First-principles data

With hybrid DFT (HSE06), we obtain for a Nb_V center (14-fold site) in V₈W [#139] (1 in 24) a substitution energy of 0.17 eV. Calculations on a N_O center (site 1 of 3) in Ca₂HfO₆Pb [#14] (1 in 24) with DFT (r2SCAN) yield a lattice constant a of 5.623 Å, a lattice constant b of 5.836 Å, a lattice constant c of 9.804 Å, a mean distance from the doped site to its 3 nearest neighbours of 2.247 Å and a change in volume per atom of 0.563 %. Calculations on Nb₈Ta(100) [#139] (9.8 Å film) with DFT (r2SCAN) yield a work function of 3.56 eV. Calculations on Al₂Fe₉In₁₀ [#5] with PET-OMat-S (machine-learned potential) yield a bulk modulus of 87 GPa. With SevenNet-l3i5 (machine-learned potential), we obtain for a Hg_Cd center (next to 4 S) in CdS₃SeZn₃ [#156] (1 in 8) a substitution energy of 1.08 eV. Calculations on a (110) film of CaPtZn3 (about 10 Å thick ({112} on the underlying tetragonal axes)) with DFT (r2SCAN) yield a density of states within about 0.2 eV of the Fermi level of 0.372 states/eV per atom. With DFT-PBEsol, we obtain for Sc2Pd2Sn [P4/mbm] a bulk modulus of 114 GPa. Calculations on a nanosheet of Pt₃Se₄Te₂ with DFT (r2SCAN) (remark: doubtful) yield an electron affinity of 3.98 eV. With hybrid DFT (HSE06), we obtain for a film with its surfaces parallel to the (010) planes of AuSe₃SrY (about 8 Å thick (on the ordered crystal's own axes)) an electron affinity of 3.42 eV. Calculations on CuH₄O₄P₂ [#14] with PBEsol+D3(BJ)+U yield a largest spin moment on one atom of 0.739 μB. With hybrid DFT (HSE06), we obtain for a film with its surfaces parallel to the (010) planes of Ag₂Cu₂O₆Te (about 9 Å thick (on the ordered crystal's own axes)) (remark: not the ground state; doubtful) an electron affinity of 4.03 eV. Calculations on CuH₂Ti₂(100) [#139] (6.2 Å film) with r2SCAN+rVV10 yield a surface energy of 2.09 J/m2.